* the reaction Co(NO)* → Co* + NO* on Co/Si-terminated CoSi2(110): rev-vdW-DF2 Co-N distance in the transition state (breaking bond) 2.24 Å, magnitude of the transition state's imaginary frequency (rigid slab) 181 cm-1, net Bader charge on the adsorbate in the transition state -0.50 e, zero-point correction to the forward barrier 0.00 eV